Calculated properties

Task: estimate the r2SCAN ΔSCF on r2SCAN+rVV10 geometries result for a surface O atom (bonded to Hf, and to Hf of the adsorbate; accepting an H bond from O; level with the adsorbate-free surface's top heavy atom) beside the adsorbed product of the step O-Hf(NEtMe)3* + H2O → O-Hf(NEtMe)2(OH)* + HNEtMe (earlier: Hf(NEtMe)4 binds at O-H and loses NEtMe as HNEtMe) on hydroxylated monoclinic HfO2(-111) surface (2.3 terminal OH/nm², 2.3 bridging OH/nm²) (coverage 0.76 per nm²) (remark: its lab check passed, but had no case like this; the product may have lower forms).
Answer: core-level O 1s binding energy (from the vacuum level of the adsorbate-free surface, calibrated to one measured line) 535.11 eV, core-level O 1s binding-energy shift (relative to the substrate's own line) -0.10 eV, initial-state part of the O 1s shift (relative to the substrate's own line) -0.17 eV and final-state (screening) part of the O 1s shift (relative to the substrate's own line) 0.07 eV

Task: estimate the r2SCAN ΔSCF on r2SCAN+rVV10 geometries result for an O atom (in C4H11OSi; bonded to C and Si; accepting an H bond from O) of the adsorbed product of the step O-H* + SiMe3(OEt) → O-SiMe2(OEt)* + CH4 on a-SiO2 with OH coverage of 4.1 nm⁻² (coverage 0.69 per nm²) (remark: its lab check passed, but had no case like this; one small patch, and a learned potential made the glass; the surface is metastable, as it has a lower form; the product may have lower forms).
Answer: core-level O 1s binding energy (from the vacuum level of the adsorbate-free surface, calibrated to one measured line) 537.95 eV, core-level O 1s binding-energy shift (relative to the substrate's own line) -0.25 eV, initial-state part of the O 1s shift (relative to the substrate's own line) -0.14 eV and final-state (screening) part of the O 1s shift (relative to the substrate's own line) -0.11 eV

Q: What does PBEsol ΔSCF on r2SCAN+rVV10 geometries give for a surface O atom (bonded to H and Al, and to W of the adsorbate; donating 2 H bonds to O; 0.3 Å above the adsorbate-free surface's top heavy atom) beside intact adsorbed WOF4 on surface-hydroxylated (0001) α-Al2O3 (areal density of bridging OH = 15.3 nm⁻²) (coverage 0.73 per nm²) (remark: its lab check passed, but had no case like this)?
A: The core-level O 1s binding energy (from the vacuum level of the adsorbate-free surface, calibrated to one measured line) is 536.02 eV and the core-level O 1s binding-energy shift (relative to the substrate's own line) is 1.68 eV.